When cubic ZnS(110) with a cubic Pd(110) overlayer is calculated with r2SCAN+rVV10, the minimum interfacial distance is 2.30 Å and the interface dipole Δ is 0.000337 eV.

We ran r2SCAN+rVV10 on orthorhombic AlGaN2(010) [wurtzite (10-10)] with a tetragonal ZrSiS(001) overlayer and found that its minimum interfacial distance is 1.77 Å and its interface dipole Δ is 0.524 eV.

When cubic CaO(100) with a cubic Fe(110) overlayer is calculated with r2SCAN+rVV10, the minimum interfacial distance is 2.04 Å and the interface dipole Δ is 3.25 eV.

We ran r2SCAN+rVV10 on tetragonal ZrO2(100) with a tetragonal IrO2(100) overlayer and found that its minimum interfacial distance is 1.93 Å and its interface dipole Δ is 2.03 eV.

We ran r2SCAN+rVV10 on cubic BeSe(110) with a hexagonal Ti5Si3(10-10) overlayer and found that its minimum interfacial distance is 2.38 Å and its interface dipole Δ is -0.411 eV.

When monoclinic HfO2(11-1) with an orthorhombic V2C(111) overlayer is calculated with r2SCAN+rVV10, the minimum interfacial distance is 1.81 Å and the interface dipole Δ is -0.0414 eV.

When cubic BAs(110) with a cubic YSb(100) overlayer is calculated with r2SCAN+rVV10, the minimum interfacial distance is 2.51 Å and the interface dipole Δ is -0.987 eV.

We ran r2SCAN+rVV10 on orthorhombic AlGaN2(010) [wurtzite (10-10)] with a hexagonal FeSn(0001) overlayer and found that its minimum interfacial distance is 2.16 Å and its interface dipole Δ is 0.146 eV.

When cubic IrSb3(110) with a cubic KF(100) overlayer is calculated with r2SCAN+rVV10, the minimum interfacial distance is 2.14 Å.

We ran r2SCAN+rVV10 on cubic CaO(100) with an orthorhombic V2C(111) overlayer and found that its minimum interfacial distance is 1.86 Å and its interface dipole Δ is 1.98 eV.

We ran r2SCAN+rVV10 on trigonal SiO2(10-10) with an orthorhombic MgSiN2(010) overlayer and found that its minimum interfacial distance is 1.68 Å.

When SiO2(001) (P41212) with a cubic LiCl(100) overlayer is calculated with r2SCAN+rVV10, the minimum interfacial distance is 1.84 Å and the interface dipole Δ is -2.19 eV.

When monoclinic In2Si2O7(010) with a tetragonal IrO2(110) overlayer is calculated with r2SCAN+rVV10, the minimum interfacial distance is 2.09 Å and the interface dipole Δ is 0.409 eV.

We ran r2SCAN+rVV10 on cubic ZnS(110) with a rhombohedral LaCuO3(11-20) overlayer and found that its minimum interfacial distance is 1.94 Å and its interface dipole Δ is -0.261 eV.

We ran r2SCAN+rVV10 on cubic ZnSe(110) with a tetragonal In(101) overlayer and found that its minimum interfacial distance is 2.66 Å and its interface dipole Δ is -0.812 eV.

We ran r2SCAN+rVV10 on orthorhombic Ba2ZnBi2(110) with a hexagonal Ru(10-10) overlayer and found that its minimum interfacial distance is 2.74 Å and its interface dipole Δ is 2.69 eV.

We ran r2SCAN+rVV10 on cubic BaS(100) with a tetragonal In(001) overlayer, coincidence cell 2 and found that its minimum interfacial distance is 2.83 Å and its interface dipole Δ is 1.74 eV.

When Fm-3m ScSe(100) on P63/m Nb3Te4(10-10) is calculated with r2SCAN+rVV10, the minimum interfacial distance is 2.63 Å.

We ran r2SCAN+rVV10 on Fm-3m TiC(100) on Pm-3m RbHgF3(100) and found that its minimum interfacial distance is 2.17 Å and its interface dipole Δ is 0.465 eV.

When hexagonal AlN(11-20) with a cubic FeNi3(110) overlayer is calculated with r2SCAN+rVV10, the minimum interfacial distance is 1.97 Å and the interface dipole Δ is 0.0433 eV.

When SiO2(001) (P41212) with a cubic MgSc2S4(100) overlayer is calculated with r2SCAN+rVV10, the minimum interfacial distance is 1.89 Å.

We ran r2SCAN+rVV10 on tetragonal PbClF(001) with a cubic Au(100) overlayer and found that its minimum interfacial distance is 2.80 Å and its interface dipole Δ is 0.321 eV.

We ran r2SCAN+rVV10 on cubic NaBr(100) with a cubic TaC(100) overlayer and found that its minimum interfacial distance is 3.03 Å and its interface dipole Δ is 0.383 eV.

When orthorhombic Al4CO4(110) with a rhombohedral PtCoO2(0001) overlayer is calculated with r2SCAN+rVV10, the minimum interfacial distance is 2.04 Å and the interface dipole Δ is 0.122 eV.

We ran r2SCAN+rVV10 on cubic ZnCr2O4(100) with an orthorhombic BaTiO3(100) overlayer and found that its minimum interfacial distance is 1.84 Å and its interface dipole Δ is 0.101 eV.

We ran r2SCAN+rVV10 on P63/mmc Cr2AlC(0001) on Fm-3m Xe(111) and found that its minimum interfacial distance is 4.09 Å and its interface dipole Δ is 0.257 eV.

We ran r2SCAN+rVV10 on tetragonal CaZnF4(101) with a hexagonal Nb2AlC(0001) overlayer and found that its minimum interfacial distance is 2.15 Å and its interface dipole Δ is 1.01 eV.

We ran r2SCAN+rVV10 on cubic ZnAl2O4(100) with a tetragonal BiOI(001) overlayer and found that its minimum interfacial distance is 2.88 Å and its interface dipole Δ is -0.992 eV.

When P4/mmm MnGa(001) on F-43m ZnS(100) is calculated with r2SCAN+rVV10, the minimum interfacial distance is 2.30 Å.

When cubic GaAs(100) with a cubic AlAs(100) overlayer, coincidence cell 2 is calculated with r2SCAN+rVV10, the minimum interfacial distance is 2.44 Å and the interface dipole Δ is 0.0666 eV.

We ran r2SCAN+rVV10 on hexagonal AlN(11-20) with a cubic Cu(110) overlayer and found that its minimum interfacial distance is 2.00 Å and its interface dipole Δ is 0.354 eV.

We ran r2SCAN+rVV10 on cubic MgAl2O4(110) with a cubic Ag(110) overlayer and found that its minimum interfacial distance is 2.28 Å and its interface dipole Δ is 0.367 eV.